crystal	space group	system	method	remark	substitution energy [eV]
WAl4	I4/m	V substituting for W, 1 in 5	PBE	-	-0.18
Ba3LaAs2	C2/m, No. 12	lead on the arsenic site, 1 in 10	PBEsol	-	1.35
Sn5SiC6	P31m, No. 157	phosphorus on the carbon site (site 3 of 3), 1 in 18	PBEsol	-	0.94
Sn2Ge2SeTe3	Pm, No. 6	bismuth on the tin site (8-fold site), 1 in 8	r²SCAN+rVV10	-	0.84
TaSiC2	P3m1, No. 156	vanadium on the tantalum site, 1 in 9	PBEsol	-	-0.03
MoB4	Immm, No. 71	carbon on the boron site, 1 in 20	PBEsol	-	1.82
Al2GaN3	I4/mmm, No. 139	oxygen on the nitrogen site (next to 2 Al and 4 Ga), 1 in 15	PBEsol	-	-0.74
In2Ge2O7	Fd-3m, No. 227	tin on the indium site, 1 in 8	MACE-MPA-0 (machine-learned potential)	-	0.64
TiSiC2	P3m1	N substituting for C (site 2 of 8), 1 in 24	PBEsol	-	-1.46
CdHgSTe	R3m	Se substituting for Te, 1 in 7	PBEsol	-	-0.43
BiTaSe4	P-6m2, No. 187	lead on the bismuth site, under -1.5% of biaxial strain in the (0001) plane, 1 in 4	PBE+D3(BJ)	-	0.19
Be3MgO4	I-42m, No. 121	copper on the magnesium site, 1 in 8	MACE-MPA-0 (machine-learned potential)	-	4.48
YSc3B8	P6/mmm, No. 191	sulfur on the boron site (site 1 of 2), 1 in 16	LAK	doubtful: it includes the strain energy of another functional's geometry	0.71
Mo2SSe2Te	P3m1	P substituting for Se (site 1 of 2), 1 in 8	vdW-DF	doubtful: it includes the strain energy of another functional's geometry	1.12
LuF3	P-3m1, No. 164	calcium on the lutetium site, under +1.2% of biaxial strain in the (0001) plane, 1 in 9	MACE-MPA-0 (machine-learned potential)	-	3.32
Mo4S7Se	Pm	Bi substituting for Mo (site 3 of 4), 1 in 8	PBE+D3(BJ)	-	6.06
TiSi2	C2/c, No. 15	aluminum on the silicon site (12-fold site), 1 in 20	PBEsol	-	0.23
W2MoC3	P-6m2, No. 187	boron on the carbon site (next to 6 W), 1 in 12	r2SCAN	-	0.81
Mg2AgCuAs2	P-4m2, No. 115	lead on the arsenic site, 1 in 8	AM05	doubtful: it includes the strain energy of another functional's geometry	1.48
Heusler LiAg2In	-	lutetium on the silver site, 1 in 16	vdW-DF-C09	doubtful: it includes the strain energy of another functional's geometry	0.52
PbCdTe2	R-3m, No. 166	iron on the lead site, 1 in 7	r2SCAN	doubtful: it includes the strain energy of another functional's geometry	2.00
defect chalcopyrite HgGa2Te4	-	germanium on the gallium site (site 1 of 2), 1 in 10	PBEsol	-	1.10
HgZnSTe	R3m, No. 160	indium on the mercury site, 1 in 7	r2SCAN	doubtful	-0.46
Si6CGe5	Pmm2, No. 25	indium on the silicon site (site 2 of 4), 1 in 12	rSCAN	doubtful: it includes the strain energy of another functional's geometry	-0.36